| Compound | Space group | Case | Functional | Remark | Result |
|---|---|---|---|---|---|
| 4H-carborundum | P6₃mc | As_Si–Cl_C, 4H polytype, charge 0, on the Si site with 4 C at 1.89 to 1.90 Å and the C site with 4 Si at 1.88 to 1.90 Å, atom: Si with 3 C at 1.85 Å and 3 Si at 2.48 to 2.50 Å, 2.6 Å from the defect | r2SCAN | - | ground-state q_Bader(Si) 1.95 e; change in Si Bader charge relative to the perfect crystal -0.79 e |
| clean β-Si₃N₄(10-10) slab | - | surface Si atom (bonded to 3 N, and to Cl of the adsorbate; 0.5 Å above the adsorbate-free surface's top heavy atom; one of 2 alike) beside reacted AlCl3 (split into AlCl (on N) and 2 × Cl (on Si)), surface coverage 0.76 nm⁻² | r²SCAN on r²SCAN+rVV10 geometries | other products may be lower | ground-state partial charge on Si from Bader analysis 3.05 e; Si Bader charge (core-hole state, incl. hole charge) 2.91 e |